DFT results

Task: estimate the DFT-r2SCAN result for Cu substituting for Ru at the coincidence interface of RuAl(110) with O-terminated α-quartz SiO2(0001) (one solute atom per 1.26 nm², matched at 10:6 surface cells, rotated by 0°, SiO2 strained by 1.1% and -1%) (remark: not checked against measurements; an idealized interface, with no sites tried inside the SiO2; the partner has distorted; may not be fully relaxed; the host has moments that may be an artifact; the interface was relaxed in a higher electronic state).
Answer: segregation energy from a substitutional site in bulk RuAl (negative if bound) (most stable site) -1.05 eV

Q: What does DFT-r2SCAN give for cobalt substituting for aluminum at the Σ7 (321)[-111] symmetric tilt grain boundary in CsCl-type RuAl (solute swapped for an Al atom 2.9 Å from the plane of the boundary, one per 1.00 nm² of boundary area) (remark: not checked against measurements)?
A: The segregation energy from a substitutional site in bulk RuAl (negative if bound) is 0.04 eV.

Q: What does RPBE give for substitutional Mo on Ru sites at the RuAl(110)/TaN(0001) interface (WC-type TaN, Ta-terminated) (interfacial solute density of one atom per 1.51 nm², 6:10 surface cells in coincidence at 24.7°, TaN side strained by 1.6% and -0.5%) (remark: not checked against measurements; an idealized interface, with no sites tried inside the TaN)?
A: The segregation energy from a substitutional site in bulk RuAl (negative if bound) (most stable site) is -0.12 eV.

Task: estimate the DFT-r2SCAN result for Al substituting for Ru at the coincidence interface of RuAl(110) with Ti-terminated TiN(111) (one antisite atom per 1.64 nm², matched at 13:21 surface cells, rotated by 11.3°, TiN strained by 1.7% and -1.2%) (remark: not checked against measurements; an idealized interface, with no sites tried inside the TiN).
Answer: segregation energy from a substitutional site in bulk RuAl (negative if bound) (most stable site) 0.03 eV